Computed values

Task: estimate the HSE06+D3(BJ) result for W substituting for Hf near the interface of amorphous HfO2 on single-layer WS2 (distance to interface 1 = 2.2 Å, in a-HfO2, O coordination number 7) (remark: one site in one model; one charge is only metastable; the defect moves or rebonds away from this site; not converged with the cell's size; its depth differs with its charge; this method missed its lab check).
Answer: trap level Et(+1/0) measured from EV of the WS2 monolayer 2.37 eV, thermodynamic (+1/0) charge-state transition level below the CB minimum of single-layer WS2 -0.30 eV, ε(+1/0) − E_VBM, a-HfO2 3.64 eV, trap level (+1/0) below EC of a-HfO2 1.91 eV, trap level Et(+1/-1) measured from EV of the WS2 monolayer 2.16 eV and thermodynamic (+1/-1) charge-state transition level below the CB minimum of single-layer WS2 -0.09 eV